Computed values

compound; symmetry; system; theory; remark; result
Ca₃SnSe₄; P4/mmm; (001) in-plane biaxial strain of -2.4%; AM05; -; atomic volume 25.2 A^3/atom
MoNiSi₂; P4/nmm; -; r2SCAN meta-GGA; -; "c33 319.8 GPa; c44 137.7 GPa; ν_VRH 0.257; longitudinal sound velocity v_l (polycrystalline) 7.358 km/s; polycrystalline shear wave velocity 4.205 km/s; θ_D from elastic constants 592.6 K"
NaLaVO4; P4/nmm; -2.25% uniaxial strain along [001]; TM; not the ground state; theoretical E_g 0.15 eV
LaPd4Au; Cmmm; -; HSE06 hybrid DFT; -; atomic volume 19.0 A^3/atom
KCa₄Sb₃; P4/mmm; -; MS0; -; atomic volume 40.7 A^3/atom
Hf2Au3Zn; P4mm; -; MACE-MPA-0 (machine-learned potential); -; frequency of the lowest Γ-point optical mode (negative values denote imaginary frequencies) 51.27 cm^-1
Cs₂KRbCa₄Sb₄; I4mm; -; r2SCAN meta-GGA; -; "cell length a 7.654 angstrom; c 17.23 angstrom; D_calc 3.414 g/cc; average distance from each atom to its closest neighbor 3.386 angstrom; shortest center-to-vertex distance in the Ca coordination polyhedron 3.163 angstrom; largest Ca–ligand distance in the first coordination shell 3.181 angstrom"
CaZnGe; P6₃/mmc; -; r2SCAN meta-GGA; -; frequency of the lowest Γ-point optical mode (negative values denote imaginary frequencies) 64.90 cm^-1
NiB (nickel monoboride); Cmcm; under +3% shear between [010] and [100]; SCAN; -; "density of states within about 0.2 eV of the Fermi energy 0.273 states/eV per atom; mean magnitude of the group velocity on the Fermi surface 4.822 10⁵ m/s"
Rh₂PtAl; P4/mmm; -; r2SCAN meta-GGA; -; "resistivity–mean free path product in the basal plane 7.859 10⁻¹⁶ Ω m²; (ρλ)_c 7.280 10⁻¹⁶ Ω m²"
In₅GaP₆; P3m1; -; GFN1-xTB (tight binding); -; "Hill shear modulus 26.14 GPa; VRH Young's modulus 69.63 GPa; c11 103.1 GPa; c12 53.38 GPa; c13 43.76 GPa; c33 134.5 GPa"
Ca₆SeTe₃S₂; C2; -; GGA-PBEsol; -; enthalpy of formation -1.86 eV/atom